First-principles data

CrSi2-type tantalum digermanide by r²SCAN -> B_0 164 GPa
monoclinic Sr3Pt3Si (space group C2/m) by r²SCAN -> B_0 54 GPa
microcline (KAlSi3O8) by r²SCAN -> B_0 64 GPa [expt.: bulk modulus = 55.4 GPa (microcline, single crystal, 298 K, adiabatic)]
trigonal SrMg2N2 (space group P-3m1) by r²SCAN -> B_0 102 GPa
trigonal Zn4CoO5 (space group P3m1) by r2SCAN+U -> B_0 149 GPa
tetragonal Be2GeSiN4 (space group I-4) by r²SCAN -> B_0 223 GPa
tetragonal Sc2BC2 (space group I4/mmm) by r²SCAN -> B_0 148 GPa
AgCdAlTe3 (space group C2221) by r2SCAN+rVV10 -> B_0 47 GPa
monoclinic Pt5Te4 (space group P2_1/c) by r²SCAN -> B_0 124 GPa
Ca(N3)2 (space group Fddd) by r²SCAN -> B_0 52 GPa [expt.: bulk modulus = 31 GPa]
tetragonal Cd3CoFe8O16 (space group P-4m2) by r2SCAN+U -> B_0 173 GPa
rhombohedral Pd3Te2Se6 (space group R-3) by r²SCAN -> B_0 59 GPa
monoclinic ScHf5N3 (space group C2/m) by r²SCAN -> B_0 190 GPa
trigonal V6C5 by r²SCAN -> B_0 250 GPa
W2C (space group P-31m) by r²SCAN -> B_0 354 GPa
Hf3ZrN (space group Pm) by r²SCAN -> B_0 137 GPa